* reduced-density amorphous InGaZnO4 (ρ = 4.75 g cm⁻³), O atom (bonded to 2 Ga and 1 Zn; 3.43 Å from the defect) at an O vacancy (charge +2; the missing O was bonded to 3 In; nearest metals In at 2.2 Å, In at 2.3 Å, In at 2.6 Å, Ga at 3.3 Å and Zn at 3.7 Å): HSE06 on r2SCAN geometries (remark: such values missed their lab check; a learned potential made the glass; includes a lasting rearrangement of the glass) C_Q (e²qQ/h) of ¹⁷O 6.06 MHz